Calculated properties

the loss of one O atom from adsorbed MoO2 to the Mo(321) surface, leaving MoO* and O*, at a silicon precoverage of 16.2 atoms per nm² (supercell area of 1.11 nm²) was studied in harmonic transition-state theory on optB88-vdW//rev-vdW-DF2 (remark: the same calculation in rev-vdW-DF2 missed its lab check on clean surfaces' barriers; the surface itself rearranges; the barrier may be far too high, as the path may not begin at the reactant's lowest pose; the saddle has no imaginary mode on a rigid slab), where its 200 °C forward rate constant, log10(k/s⁻¹) equals -2.1, its 300 °C forward rate constant, log10(k/s⁻¹) equals 0.6 and its 400 °C forward rate constant, log10(k/s⁻¹) equals 2.6.

Within harmonic transition-state theory on RPBE//rev-vdW-DF2, the reaction CH3NH* → CH3N* + H* on Ru(0001) is found to have a 200 °C forward rate constant, log10(k/s⁻¹) of 7.4, a 300 °C forward rate constant, log10(k/s⁻¹) of 8.4, a 400 °C forward rate constant, log10(k/s⁻¹) of 9.2 and a log10 of the reverse reaction rate per site in s⁻¹ at unit coverages and 300 °C of 0.5.